LDA on r2SCAN+rVV10 geometries predicts that the 180° DW on (010) in o-Zr0.750Ti0.250O2 (Pca21) (tetragonal pattern flipped at the wall, polar layers unshifted, local structure as in the Pbca phase, one random solid-solution snapshot, N = 168 sites) (remark: not checked against measurements) has a domain wall energy density of -1 mJ/m².